DFT results

| Compound | Space group | Case | Theory | Remark | Surface energy γ [J/m2] |
|---|---|---|---|---|---|
| monoclinic Sn8Ge23TcTe32(001) | No. 8 | - | r2SCAN+rVV10 | - | 0.3 |
| BiS2 | Cmc21 | (001) surface | r2SCAN+rVV10 | - | 0.3 |
| trigonal W2Cr3Ga(10-12) | No. 164 | - | DFT (r2SCAN) | - | 3.0 |
| orthorhombic KNa5As2(001) | No. 71 | - | r2SCAN+rVV10 | may be polar | 0.5 |
| monoclinic CeTe2O6(10-1) | No. 14 | - | DFT (r2SCAN) | - | 0.4 |
| triclinic Cu11O12(001) | No. 2 | - | r2SCAN+U+rVV10 | - | 0.4 |
| triclinic SrPd(SO3)2(01-1) | No. 2 | - | r2SCAN+rVV10 | - | 0.4 |
| hexagonal VRe2N2(0001) | No. 194 | - | DFT (r2SCAN) | - | 2.6 |